Calculated properties

Compound & Symmetry & Case & Theory & Result \\
\hline
PdFeOTe & Pmmn & spins 90° spiral & DFT (PBEsol) & density of states within about 0.4 eV of the Fermi level 0.874 states/eV per atom; largest spin moment on one atom 2.841 μB; energy relative to the parallel start 139.3 meV per Fe atom \\
ordered TaNiAl0.5In0.5 & P-4m2, tetragonal & - & DFT-LDA & lowest optical phonon at the zone centre (negative if imaginary) 97.62 cm⁻¹ \\
BaSr2RuSb2O6 & P3m1 & +2% biaxial strain in the (0001) plane & DFT (PBEsol) & volume 16.1 Å³/atom \\
Ta5Ti2 & I4/mmm, tetragonal & under biaxial strain of -3.6% in the (100) plane & r2SCAN meta-GGA & lattice constant c 21.95 Å; density 13.54 g/cm³; mean distance to the nearest neighbour 2.832 Å; shortest distance from Ti to its first shell of neighbours 2.805 Å; longest distance from Ti to its first shell of neighbours 3.501 Å; strain normal to the (100) plane 5.639 % \\
ZrHf2Se4Te2 & Cm, monoclinic & pressure: 6 GPa & r2SCAN+D3(BJ) & volume 23.8 Å³/atom \\
CrTi3Te6 & R-3, rhombohedral & - & DFT (PBEsol) & lowest optical phonon at the zone centre (negative if imaginary) 85.84 cm⁻¹ \\
MgAgSc2 & Cmcm, orthorhombic & - & LAK & density of states within about 0.2 eV of the Fermi level 0.739 states/eV per atom \\
GaHf2N & R3m, rhombohedral & lattice parameters set to Hf2AlN values & HSE06 hybrid DFT & calculated band gap 0.00 eV \\